Computed values

At the DFT-PBEsol level, Li₂SrSiS₄ in I-42m, #121 shows a formation energy of -1.43 eV/atom.
At the hybrid DFT (HSE06) level, Ga₂AlB₂P₅ in Cm, #8 shows a formation energy of -0.36 eV/atom.
At the DFT-PBEsol level, MgPtIn in I4mm, #107 shows a formation energy of -0.53 eV/atom.
According to DFT (r2SCAN), ordered SrTe₀.₂₅Se₀.₇₅ in R-3m, #166 has a formation energy of -2.28 eV/atom.
At the hybrid DFT (HSE06) level, HgGa₂Se₄ (mercury gallium selenide) in P-42m, #111 shows a formation energy of -0.60 eV/atom.
At the DFT (r2SCAN) level, RbZnP in P-6m2 shows a formation energy of -0.55 eV/atom.
At the hybrid DFT (HSE06) level, Sb₂Se₅ (antimony pentaselenide) in C2/c, #15 shows a formation energy of 0.03 eV/atom.
According to DFT-PBEsol, MnCu2Al Heusler alloy in Fm-3m has a formation energy of -0.11 eV/atom.
At the MACE-MPA-0 (machine-learned potential) level, ordered Hf₂In₀.₅Ga₀.₅ in C2/m, #12 shows a formation energy of -0.22 eV/atom.
At the DFT (r2SCAN) level, HfIn2Ga in I-4m2 shows a formation energy of -0.18 eV/atom.
According to DFT (r2SCAN), Hf₂SnGeO₈ in Cmmm, #65 has a formation energy of -2.76 eV/atom.
At the DFT (LDA) level, Cd₂SiGePSbAs₂ in P1, #1 (remark: doubtful: it includes the strain energy of another functional's geometry) shows a formation energy of -0.03 eV/atom.
According to r2SCAN-L, Ta₂TiAl₉ in Fmmm, #69 has a formation energy of -0.39 eV/atom.
At the vdW-DF-C09 level, RbMg4Sb3 in R-3m shows a formation energy of -0.48 eV/atom.
According to DFT-PBEsol, NaLi₂AgHfS₄ in P-42m, #111 has a formation energy of -1.16 eV/atom.
According to r2SCAN+SOC, LaYPdZn in Amm2, #38 has a formation energy of -0.58 eV/atom.
At the rev-vdW-DF2 level, Ti₄ZrCu in P4/mmm, #123 (remark: doubtful: it includes the strain energy of another functional's geometry) shows a formation energy of -0.03 eV/atom.
According to rev-vdW-DF2, HfTi₂Te₆ in P-31m, #162 has a formation energy of -0.86 eV/atom.
At the DFT-PBEsol level, CdAu₂Sn in Pm, #6 shows a formation energy of -0.17 eV/atom.
At the DFT (LDA) level, AgCuTl2S4 in I-4 (remark: doubtful: it includes the strain energy of another functional's geometry) shows a formation energy of -0.28 eV/atom.
According to SCAN, TaW₃Si₈ in Pmmm, #47 has a formation energy of -0.29 eV/atom.
At the PET-OMat-S (machine-learned potential) level, CaB₂S₄ in Cccm, #66 shows a formation energy of -0.92 eV/atom.
According to PET-OMat-S (machine-learned potential), ZrNiGe in P4/nmm has a formation energy of -0.74 eV/atom.
At the DFT (r2SCAN) level, YSc2Al2N5 in Cm shows a formation energy of -1.66 eV/atom.
At the SevenNet-l3i5 (machine-learned potential) level, Ti3Ir2Ga3 in P-62m shows a formation energy of -0.64 eV/atom.
At the DFT (r2SCAN) level, La₂Sc₂AlN₅ in R3m, #160 shows a formation energy of -1.47 eV/atom.
At the DFT (r2SCAN) level, WRhNi4 in F-43m shows a formation energy of -0.05 eV/atom.
According to DFT (LDA), HfAgZnIn in P4mm, #99 has a formation energy of -0.18 eV/atom.
At the hybrid DFT (HSE06) level, Sr₂ZnPAs in P2₁/m, #11 shows a formation energy of -1.01 eV/atom.
At the hybrid DFT (HSE06) level, BaYCuSe₃ in Cmcm, #63 shows a formation energy of -1.84 eV/atom.
According to DFT (r2SCAN), PdGe (palladium monogermanide) in P2₁3, #198 has a formation energy of -0.27 eV/atom.
At the PET-OMat-S+D3(BJ) (machine-learned potential) level, AgGaP₂Se₂S₄ in P1, #1 shows a formation energy of -0.34 eV/atom.